NaLiS (sodium lithium sulfide) (F-43m, no. 216) by PBEsol -> shear modulus (Hill average) 13.48 GPa, Young's modulus (Hill average) 35.77 GPa, elastic constant C11 66.05 GPa, elastic constant C12 18.75 GPa, elastic constant C44 9.08 GPa
BaCaN4 (C2), -3% biaxial strain in the (001) plane by PET-OMat-S (machine-learned potential) (remark: without LO-TO splitting) -> highest zone-center phonon frequency 1600 cm-1